formula & symmetry & case & theory & remark & result & measured \\
\hline
O$_{2}$PbSn & P4/nmm, no. 129 & +1.6% biaxial strain in the (001) plane & PBE+D3(BJ) & without LO-TO splitting & top optical phonon 465 cm-1 & - \\
AsSe$_{3}$Sn & - & 2D form, +4.8% uniaxial strain in its plane, at right angles to a shortest lattice vector, other dimensions held & DFT (LDA) & - & electron affinity 4.88 eV & - \\
hexagonal GeO$_{2}$ & - & - & PBE+D3(BJ) & - & bulk modulus 44 GPa & bulk modulus 30.5 GPa (quartz) \\
MnBr2 & - & sheet & DFT (LDA) & not the ground state & net moment 1.67 μB/atom & - \\